ordered Hg0.5Zn0.5Te (R3m, rhombohedral), (11-20) surface plane, film 6.7 angstroms in thickness; DFT-PBEsol; electron affinity 4.0 eV
Pb2SSe (P4/mmm), (110) surface, 6.1 Å film; DFT-PBE; electron affinity 3.0 eV
Ga5 In1 Te6 (Cm, monoclinic), free-standing 2D crystal, 2L; PBE0@PBE; electron affinity 3.4 eV
romarchite (stannous oxide), free-standing 2D crystal, 2L; revPBE+D3; electron affinity 3.2 eV [measured: SnO (P4/nmm): electron affinity 3.8 eV (printed film about 4 nm thick, UPS)]
chalcopyrite copper aluminum sulfide (I-42d, tetragonal), (110) surface plane, film 7.5 angstroms in thickness; DFT-PBEsol; electron affinity 3.8 eV
Si2C (disilicon carbide) (Imm2, orthorhombic), (100) surface plane, film 6.5 angstroms in thickness; DFT-PBEsol; electron affinity 4.8 eV
wurtzite tin monocarbide, (10-10) surface plane, 12.3 Å film with H-terminated surfaces; PW91; electron affinity 2.5 eV
C2 Pt1 Rb2 (P-3m1, trigonal), (11-20) surface plane, film 8.2 angstroms in thickness; HSE06@PBE; electron affinity 1.8 eV